At the r2SCAN+rVV10 level, V_{Mn}^{×} in rubidium manganese sulfide (Rb2MnS2) (Ibam, orthorhombic) (Mn-rich limit) shows a formation energy E_f of 3.3 eV.
At the r2SCAN level, V_{Li}^{×} in lithium niobium oxide (LiNb3O8) (P2_1/c, monoclinic) (Li-rich limit) shows a formation energy E_f of 5.8 eV.
At the r2SCAN level, V_{Ge}^{×} in neodymium cadmium germanide (Nd2CdGe2) (P4/mbm, tetragonal) (Ge-rich limit) shows a formation energy E_f of 2.0 eV.
According to r2SCAN+rVV10, a neutral Sb vacancy in BaSb3 (C2/m) (site 8j at 0.14 0.22 0.8, Sb-rich) has a formation energy E_f of 1.1 eV.
According to r2SCAN, a neutral Ni vacancy in L10 NiPt (P4/mmm) (Ni-rich) has a formation energy E_f of 1.1 eV.
At the r2SCAN level, v_{Cu}^{×} in sulvanite (VCu3S4) (Cu-rich limit) shows a formation energy E_f of 1.3 eV.
At the r2SCAN level, V_{B}^{×} in AlB2-type HfB2 (P6/mmm, hexagonal) (B-rich limit) shows a formation energy E_f of 3.1 eV.
According to r2SCAN, V_{O}^{×} in Sr2CuH2Se4O12 (P-1, triclinic) (2i, frac. coords. 0.13 0.8 0.75, μ_O at the O-rich limit) has a formation energy E_f of 2.5 eV.
According to r2SCAN, V_{Mo}^{×} in AlMoB MAB phase (Cmcm, orthorhombic) (Mo-rich limit) has a formation energy E_f of 2.5 eV.
At the r2SCAN+rVV10 level, V_{O}^{×} in InTeO3Cl (P2_1/c, monoclinic) (Wyckoff position 4e at (0.18, 0.55, 0.75), O-rich limit) shows a formation energy E_f of 3.3 eV.
According to r2SCAN, V_{La}^{×} in L12 Sn3La (Pm-3m, cubic) (La-rich limit) has a formation energy E_f of 2.7 eV.
According to r2SCAN+rVV10, V_{C}^{×} in C14H20Br3IN2 (C2/c, monoclinic) (8f position, fractional coordinates 0.19, 0.31, 0.07, carbon-rich environment) has a formation energy E_f of 0.4 eV.
At the r2SCAN level, a neutral Ge vacancy in HfGeO4 (I41/a) (Ge-rich) shows a formation energy E_f of 10.6 eV.
According to r2SCAN, V_{O}^{×} in Y2P4O13 (C222_1, orthorhombic) (4b site (0, 0.41, 0.25), under O-rich conditions) has a formation energy E_f of 3.5 eV.
At the r2SCAN level, V_{Cd}^{×} in calcium cadmium phosphide (Ca2CdP2) (Cmc2_1, orthorhombic) (Cd-rich limit) shows a formation energy E_f of 2.4 eV.
According to r2SCAN, a neutral Al vacancy in GaAl3N4 (Cm) (site 2a at 0.75 0 0.08, Al-rich) has a formation energy E_f of 9.5 eV.
According to r2SCAN, V_{Si}^{×} in erbium cobalt silicide (ErCo2Si2) (I4/mmm, tetragonal) (Si-rich limit) has a formation energy E_f of 3.9 eV.
According to r2SCAN, a neutral Cu vacancy in NaCuO (I4/mmm) (Cu-rich) has a formation energy E_f of 1.5 eV.
According to r2SCAN, a neutral O vacancy in PbZrO3 (Pbam) (site 4e at 0 0 0.3, O-rich) has a formation energy E_f of 5.2 eV.
At the r2SCAN level, V_{In}^{×} in scandium indium sulfide (Sc2InS) (R-3m, rhombohedral) (In-rich limit) shows a formation energy E_f of 2.3 eV.
At the r2SCAN level, V_{C}^{×} in eta-carbide Co6W6C (C-rich limit) shows a formation energy E_f of 2.6 eV.
At the r2SCAN+rVV10 level, V_{Sn}^{×} in zirconium tin sulfide (ZrSnS3) (Pnma, orthorhombic) (Sn-rich limit) shows a formation energy E_f of 2.6 eV.
According to r2SCAN, V_{C}^{×} in Ni2WC8N8 (I4/mcm, tetragonal) (C-rich limit) has a formation energy E_f of 2.4 eV.
According to r2SCAN, V_{Cr}^{×} in magnesium chromium rhodium boride (Mg2CrRh5B2) (P4/mbm, tetragonal) (Cr-rich limit) has a formation energy E_f of 1.7 eV.